At the r2SCAN level, SbRh3 [Pm-3m] (+2.4% biaxial strain in the (001) plane, other dimensions held) (remark: without LO-TO splitting) shows a highest Γ-point phonon frequency of 207 cm^-1.
According to r2SCAN, CdZn2Te3 [Cc] (+1.5% equibiaxial strain in (001)) (remark: without LO-TO splitting) has a highest Γ-point phonon frequency of 171 cm^-1.
At the PET-MAD-S 1.6 (machine-learned potential) level, Ti3WPd2 [Cmmm] (pressure: 4.5 GPa) (remark: without LO-TO splitting) shows a highest Γ-point phonon frequency of 277 cm^-1.
According to r2SCAN, Co4N [Pm-3m] (under uniaxial strain of +2% in the [111] direction, other dimensions fixed) (remark: without LO-TO splitting) has a highest Γ-point phonon frequency of 647 cm^-1.